First-principles data

According to r2SCAN, orthorhombic perovskite KNbO3(100) (terminated by a half-occupied layer of KO over NbO2, from the bulk band edges) has an electron affinity (EA) of 2.43 eV.

According to HSE06, Mg3NF3(110) in Pm-3m (terminated by a half-occupied layer of Mg2F2 over MgNF, from the bulk band edges) has an electron affinity (EA) of -0.99 eV.

According to r2SCAN+U+rVV10, C4H6Mn2O6(010) in P21/c (terminated by H2O over O, from the bulk band edges) has an electron affinity (EA) of 1.39 eV.

At the HSE06 level, the (110) surface of BaSrHfSnO6 in F-43m (ending in half a plane of O over BaSrHfSnO2, from the bulk band edges) shows an electron affinity (EA) of 1.52 eV.

At the HSE06 level, the (001) surface of CuCd2GaSe4 in I-42m (ending in half a plane of Cd over 2 Se, from the bulk band edges) shows an electron affinity (EA) of 4.04 eV.

According to r2SCAN, Ca4TiN4(101) in P-1 (terminated by Ca over CaN, from the bulk band edges) has an electron affinity (EA) of 0.10 eV.

At the r2SCAN level, ZnSe2O5(110) in C2/c (terminated by Se over O, from the bulk band edges) shows an electron affinity (EA) of 2.94 eV.

At the HSE06 level, LaGaTeO6(10-10) in P-31c (terminated by Ga (out of GaTe) over a half-occupied layer of O, a half-occupied layer of O, Te (out of GaTe) and La2O4, from the bulk band edges) shows an electron affinity (EA) of 2.78 eV.

At the HSE06 level, the (201) face of antimonselite (Sb2Se3) (terminated by Se over Sb, from the bulk band edges) shows an electron affinity (EA) of 4.09 eV. Measurements on Sb2Se3 (Pnma) find an electron affinity of 4.15 eV.

According to HSE06, SrGe2O5(100) in P-1 (terminated by O over Sr, from the bulk band edges) has an electron affinity (EA) of 4.24 eV.

At the r2SCAN level, the (010) face of TlMoO2(PO4) in Fddd (terminated by 2 O over 4 O, from the bulk band edges) shows an electron affinity (EA) of 3.92 eV.

According to r2SCAN, the (311) surface of DyPtSb in F-43m (ending in half a plane of Dy over Pt, from the bulk band edges) (remark: 4f levels left out) has an electron affinity (EA) of 3.13 eV.

According to HSE06, the (010) surface of LiReO4 in P-1 (ending in half a plane of O over LiO (out of Li2ReO2), Re, O and O, from the bulk band edges) has an electron affinity (EA) of 3.53 eV.

At the r2SCAN level, Nb3O5(112) in Cc (terminated by 5 O over 6 Nb, from the bulk band edges) shows an electron affinity (EA) of 4.05 eV.

According to r2SCAN+rVV10, the (211) surface of zinc-blende MgSe in F-43m (ending in half a plane of MgSe over MgSe, from the bulk band edges) has an electron affinity (EA) of 3.86 eV.

According to r2SCAN, Tb3InS6(010) in Pnnm (terminated by Tb over S and S, from the bulk band edges) (remark: 4f levels left out) has an electron affinity (EA) of 3.80 eV.

According to HSE06, the (11-20) surface of La2MgGeO6 in R-3 (ending in O over O and O, from the bulk band edges) has an electron affinity (EA) of 1.39 eV.

At the r2SCAN+rVV10 level, Sr2SnSbAs(100) in P21/m (terminated by SnSb over Sr, from the bulk band edges) shows an electron affinity (EA) of 3.47 eV.

At the r2SCAN+U level, Ca2MoO4(010) in Pbca (terminated by O over Ca, from the bulk band edges) shows an electron affinity (EA) of 2.92 eV.

At the r2SCAN+rVV10 level, chalcopyrite AgGaSe2(101) in I-42d (terminated by Ag over Se, from the bulk band edges) shows an electron affinity (EA) of 4.61 eV.

At the HSE06 level, SrAl2O4(100) in C2 (terminated by Sr over 2 O, from the bulk band edges) shows an electron affinity (EA) of 0.51 eV.

According to r2SCAN, GdTaO4(001) in P2/c (terminated by O over O and GdTa, from the bulk band edges) has an electron affinity (EA) of 3.28 eV.

According to HSE06, the (001) surface of Ba2Cd(HPO4)2(H2PO4)2 in P21/c (ending in O over O, Ba (out of BaO) and O, from the bulk band edges) has an electron affinity (EA) of 0.92 eV.

According to r2SCAN+rVV10, BaSbSe2F(012) in P-1 (terminated by SbSe (out of SbSe2) over Se (out of SbSe2) and Ba, from the bulk band edges) has an electron affinity (EA) of 3.81 eV.